Calculated properties

Calculations on a freestanding sheet of ordered Mo0.25W0.75PBr with HSE06 hybrid DFT (remark: doubtful: it includes the strain energy of another functional's geometry) yield an energy of mixing from MoPBr and WPBr as such sheets of -2.520 meV/atom.